magnesium telluride [P42/mnm, No. 136]
functional: WC
median energy of the optical transitions: 4.944 eV

BiSc3O6 [R-3, No. 148], fixed YSc3O6 cell
functional: DFT (PBEsol)
median energy of the optical transitions: 6.795 eV

silver tantalate [C2/m, No. 12]
functional: DFT (PBEsol)
median energy of the optical transitions: 6.445 eV

InAl4N2P3 [I-4m2, No. 119]
functional: TASK
median energy of the optical transitions: 6.241 eV

LuAsO4 [I41/amd]
functional: N12
median energy of the optical transitions: 10.14 eV

C5N4 [R3c], +1% biaxial strain in the (11-20) plane
functional: HSE06+BSE
median energy of the optical transitions: 10.52 eV

AlBiTe [Pnma, No. 62]
functional: PBEsol+D3
median energy of the optical transitions: 3.106 eV

CsKTeF6 [P312, No. 149], shear strain of +1.2% between the [0001] and [11-20] directions
functional: DFT (r2SCAN)
median energy of the optical transitions: 9.263 eV
energy relative to the unstrained cell: 0.057 meV/atom
shear stress: 0.074 GPa

Pd3ZnO6 [Cmmm]
functional: DFT (PBEsol)
median energy of the optical transitions: 2.338 eV

MgLa2HfO6 [R3], on the lattice of MgY2HfO6
functional: DFT (r2SCAN)
median energy of the optical transitions: 9.180 eV

MgPb3S2SeTe [I4mm], +1.6% uniaxial strain along [110]
functional: DFT (PBEsol)
median energy of the optical transitions: 2.685 eV
energy relative to the unstrained cell: 1.203 meV/atom
uniaxial stress, positive in tension: 0.897 GPa

HfTiGe2O8 [I-4, No. 82], (001) biaxial strain, ε = -1.6%
functional: DFT (PBEsol)
median energy of the optical transitions: 7.416 eV
energy relative to the unstrained cell: 8.419 meV/atom
mean in-plane stress, positive in tension: -8.402 GPa

InAl3AsSb3 [Amm2]
functional: Hartree-Fock
median energy of the optical transitions: 9.722 eV

Bi6O8Te [R-3, No. 148]
functional: DFT (PBEsol)
median energy of the optical transitions: 4.158 eV

MgHgGe2P4 [I-4, No. 82], uniaxial [001] strain of -1.2%
functional: LAK
median energy of the optical transitions: 4.481 eV

β-silver bismuth selenide, at 3 gigapascals
functional: DFT (r2SCAN)
median energy of the optical transitions: 2.622 eV